DFT results

## orthorhombic Ag2Cu7 (space group Immm, orthorhombic)
HSE06 results
computed bandgap energy: 0.00 eV

## rhombohedral BaCdSn2O6 (space group R32, rhombohedral)
r2SCAN results
E_f: -2.01 eV/atom

## monoclinic Sr2PbB3P3O15 (space group C2, monoclinic), ε_[100] = +1%, uniaxial
PBEsol results
strain energy: 0.397 meV/atom
uniaxial stress (+ tensile, − compressive): 1.348 GPa

## hexagonal Mg2NiAl (space group P63/mmc, hexagonal)
r2SCAN results
density of states N(E) averaged over approximately E_F ± 0.2 eV: 0.327 states/eV per atom

## tetragonal FePt4Pd3 (space group I4/mmm, tetragonal)
r2SCAN+SOC results
net magnetization: 0.73 Bohr magnetons per atom

## tetragonal AgScTe2 (space group I-42d, tetragonal)
HSE06 results
atomic volume: 34.3 Å3/atom

## orthorhombic MnNi5Ag6 (space group Immm, orthorhombic)
PBEsol results
min. optical phonon freq. at Γ (imag. as negative): 79.49 cm⁻¹

## tetragonal Sb2InSn (space group P4/mmm, tetragonal), (001)-plane biaxial strain: -1%
PBEsol results
remark: doubtful
strain energy: 2.875 meV/atom